a (11-20)-oriented GaAlNP surface (P3m1) (3.5 Å film) was studied in PBEsol, where its calculated smallest valence-to-conduction band gap at the same k-point equals 2.405 eV.